Computed values

| formula | symmetry | system | method | remark | result |
|---|---|---|---|---|---|
| AlBNP | Pmm2, orthorhombic | - | r2SCAN-L | - | mean atomic volume 11.2 Å³/atom |
| Th$_3$Te$_3$H$_3$IBr$_2$ | Cm, monoclinic | - | SevenNet-0+D3(BJ) (machine-learned potential) | - | heat of formation -1.33 eV atom⁻¹ |
| Al4P3Sb | R3m | +2.4% uniaxial strain along [0001] | PET-MAD-S 1.6 (machine-learned potential) | - | average κ$_L$ at 300 K 31.10 W/(m·K); lattice contribution to the thermal conductivity normal to the c axis at 300 K 40.67 W/(m·K); average lattice thermal conductivity of the isotopically pure crystal at 300 K 31.36 W/(m·K) |
| CaRu$_2$Ge$_2$ | I4/mmm, tetragonal | - | optB88-vdW | - | N(E) within ~0.2 eV of E$_F$ 0.464 states/eV per atom |
| SrPdSi | P6$_3$/mmc, hexagonal | - | optPBE-vdW | - | N(E) within ~0.2 eV of E$_F$ 0.969 states/eV per atom |
| MgNb2Ti | P4/mmm | - | HISS+SOC | doubtful | N(E) within ~0.2 eV of E$_F$ 0.730 states/eV per atom; Fermi-surface average of v$_F$ 2.995 10⁵ m/s |
| Rb$_2$SnCd$_2$Te$_4$ | C2/m, monoclinic | - | PET-OMAD-S (machine-learned potential) | - | compression modulus 20 GPa |
| MgZn$_2$In$_2$O$_6$ | R3m, rhombohedral | (11$\bar{2}$0)-plane biaxial strain: +2%, cell clamped out of plane | DFT-r2SCAN | - | nearest-neighbor distance averaged over all atoms 2.024 Å; d$_{min}$(O–first shell) 1.960 Å; d$_{max}$ from O to its first coordination shell 2.263 Å |
| CuGePS | R3m, rhombohedral | - | HISS | - | lowest optical-branch frequency at the BZ center (negative for an imaginary mode) 81.04 cm^-1 |
| TaRuO$_4$ | Cmmm, orthorhombic | - | PBEsol+SOC | - | N(E) within ~0.2 eV of E$_F$ 0.555 states/eV per atom; maximum spin magnetic moment on a single atom 0.657 Bohr magnetons; largest orbital moment magnitude on any atom 0.080 Bohr magnetons |
| Zr$_8$SeS$_3$ | Imm2, orthorhombic | - | PET-MAD-S 1.6 (machine-learned potential) | - | mean atomic volume 20.9 Å³/atom |
| SnGe$_4$C | I$\bar{4}$m2, tetragonal | - | r2SCAN+rVV10 | doubtful: it includes the strain energy of another functional's geometry | heat of formation 0.50 eV atom⁻¹ |
| Hf2Co3Al | R-3m | - | DFT-r2SCAN | - | N(E) within ~0.2 eV of E$_F$ 0.752 states/eV per atom |
| HgCd$_5$Se$_2$Te$_4$ | P3m1, trigonal | - | PET-OMat-S (machine-learned potential) | without LO-TO splitting | ω$_{max}$(Γ) 174 cm^-1 |
| NbW$_2$Mo | F$\bar{4}$3m, cubic | - | rSCAN | doubtful | N(E) within ~0.2 eV of E$_F$ 0.398 states/eV per atom |
| TiRhAg$_2$ | I4/mmm, tetragonal | at 4.5 GPa | MACE-MPA-0 (machine-learned potential) | - | lowest optical-branch frequency at the BZ center (negative for an imaginary mode) 116.0 cm^-1 |
| SnZnSeTe | Pm, monoclinic | - | DFT-PBEsol | without LO-TO splitting | ω$_{max}$(Γ) 226 cm^-1 |
| Ti$_2$NbW$_3$N$_6$ | R3, rhombohedral | - | r2SCAN+SOC | - | mean atomic volume 10.0 Å³/atom |
| rhombohedral BaTiO3 | R3m | +1.6% biaxial strain in the (11-20) plane, other dimensions held | DFT (LDA) | - | E(ε) − E(0) 6.169 meV/atom; average in-plane stress (σ$_{xx}$ + σ$_{yy}$)/2 (tensile > 0) 4.982 GPa |
| MgZn5S3Se3 | P3m1 | - | WC | - | computed minimum direct band gap 1.552 eV |
| TiGaSi | Cmcm, orthorhombic | -2.4% biaxial strain parallel to (001) | PBEsol+DMFT | - | computed E$_{gap}$ 0.00 eV |
| MnGa12 | Im-3 | - | DFT-PBEsol | without LO-TO splitting | ω$_{max}$(Γ) 205 cm^-1 |
| Na2MgZrSe4 | P2/m | +1% biaxial strain in the (010) plane | DFT-PBEsol | doubtful | ε$_∞$ (isotropic average) 8.165; orientationally averaged refractive index in the long-wavelength limit 2.857 |
| In$_2$N | R$\bar{3}$m, rhombohedral | - | r2SCAN-L | - | mean atomic volume 17.6 Å³/atom |
| MgAgScTe$_3$ | Cm, monoclinic | - | SCAN | doubtful | electron band mass 1.39 m_e |
| CaBeZn$_2$O$_4$ | I$\bar{4}$2m, tetragonal | - | DFT-HSE06 | - | lowest optical-branch frequency at the BZ center (negative for an imaginary mode) 157.8 cm^-1 |
| Ti$_2$InAl | P4/mmm, tetragonal | - | PET-OMat-S (machine-learned potential) | - | mean atomic volume 17.7 Å³/atom |
| TaTiZnGa | I$\bar{4}$m2, tetragonal | lattice fixed to that of ZrTiZnGa | DFT-PBEsol | - | resistivity ρ at 300 K 25.8 μΩ-cm |
| LaScS$_2$ | R$\bar{3}$m, rhombohedral | - | DFT-PBEsol | - | N(E) within ~0.2 eV of E$_F$ 0.499 states/eV per atom; Fermi-surface average of v$_F$ 5.953 10⁵ m/s; Hill shear modulus 48.65 GPa; isotropic Young's modulus in the Voigt–Reuss–Hill (VRH) scheme 125.1 GPa; single-crystal elastic constant C11 154.4 GPa; single-crystal elastic constant C12 45.14 GPa |
| BaTiF6 | R-3m | -1.2% uniaxial strain along [11-20] | PET-OMat-S (machine-learned potential) | - | E(ε) − E(0) 0.422 meV/atom; uniaxial stress (+ tensile, − compressive) -0.741 GPa |
| Pb$_3$GeSi$_6$ | R3m, rhombohedral | - | rev-vdW-DF2 | - | N(E) within ~0.2 eV of E$_F$ 0.123 states/eV per atom |
| TaPt | Pmma, orthorhombic | - | SG4 | - | Fermi-surface average of v$_F$ 3.920 10⁵ m/s |